With PBE, we obtain for K3RbF2Cl2 in Pm (remark: doubtful: the cell and its end members may not have kept one structure) a mixing enthalpy with respect to Pma2 Rb2FCl and Pma2 K2FCl of -8.640 meV atom⁻¹.